{"formula": "rhombohedral Al4C3", "sg": "R-3m", "xc": "r²SCAN", "theoretical smallest direct band-gap energy Eg,dir [eV]": 2.40}
{"formula": "CuZnSe2", "sg": "I-42d, tetragonal", "xc": "r²SCAN", "volume [Å3/atom]": 21}